First-principles data

- rocksalt lanthanum nitride [Fm-3m, cubic]: WC formation energy -1.4 eV per atom; vs experiment: formation enthalpy -72 kcal/mol (NaCl type)
- In3Li5O4 [C2/m, monoclinic]: PBE V/N 15 Å³/atom